DFT results

Crystal & Symmetry & Theory & Result \\
\hline
CdSb$_{2}$S$_{4}$ & C2/m & r2SCAN+rVV10 & per-atom electron population of the occupied Cd(4d) states 10; centre of gravity of the occupied Cd 4d states with respect to the top of the valence band -7.95 eV; per-atom electron population of the occupied Sb(5s) states 1.9; centre of gravity of the occupied Sb 5s states with respect to the top of the valence band -8.12 eV; per-atom electron population of the occupied Sb(5p) states 2.4; per-atom electron population of the occupied S(3p) states 4.7 \\
C$_{24}$H$_{20}$BRb & I-42m & r2SCAN+rVV10 & per-atom electron population of the occupied H(1s) states 0.7; centre of gravity of the occupied H 1s states with respect to the top of the valence band -5.31 eV \\